formula; space group; functional; bulk modulus [GPa]
In4SbP3; P-43m; revPBE+D3(BJ); 59